Computed values

amorphous Si3N4 surface with 4.3 NH2 nm⁻² and 4.3 NH nm⁻², HfI4 adsorbed on a full inhibitor layer of acetylacetone (enol) (bound by Hacac + NH2* → C5H7O2* + NH3; 3.4 per nm²), surface cell area 1.16 nm² by transition-state theory on HSE06-D3(BJ)//r2SCAN+rVV10 (remark: not checked against measurements; one patch of a glass that a learned potential made; the slab has a lower form; with estimated vibrations) -> Arrhenius activation energy of molecular desorption (250 °C) 1.64 eV, log10 of the rate constant of molecular desorption in s⁻¹ (150 °C) 0.2, log10 of the rate constant of molecular desorption in s⁻¹ (250 °C) 4.0, log10 of the rate constant of molecular desorption in s⁻¹ (350 °C) 6.5